First-principles data

orthorhombic HfO<sub>2</sub> (Pca2<sub>1</sub>), native O interstitial (O<sub>i</sub>), charge 0, at a 3-fold site of O, C1 symmetry | HSE06 at r²SCAN's lattice | O–O bond length at the defect: 1.421 angstrom